r²SCAN predicts that the copper iron gallium sulfide Cu<sub>2</sub>FeGaS<sub>4</sub> (P222<sub>1</sub>) has a mean atomic volume of 18.3 Å³/atom.
r2SCAN+rVV10 gives Be2AlNbN4 (I-42m) a mean atomic volume of 9.8 Å³/atom.
r²SCAN predicts that intermetallic Ho<sub>2</sub>OsAl<sub>3</sub> (P6<sub>3</sub>/mmc) has a mean atomic volume of 18.7 Å³/atom.
r²SCAN predicts that ReCN (P-3m1) has a mean atomic volume of 9.4 Å³/atom.
r²SCAN gives ScNi<sub>2</sub>SiB<sub>2</sub> (Cmmm) a mean atomic volume of 10.5 Å³/atom.
r2SCAN+rVV10 predicts that BiAuO(SO<sub>4</sub>) (C2/c) has a mean atomic volume of 15.9 Å³/atom.
HSE06 predicts that Gd3Al5O12 (P-3m1) has a mean atomic volume of 11.3 Å³/atom.
r2SCAN+rVV10 predicts that the lanthanum iron rhodium telluride La<sub>2</sub>FeRhTe<sub>6</sub> (P-3m1) has a mean atomic volume of 30.1 Å³/atom.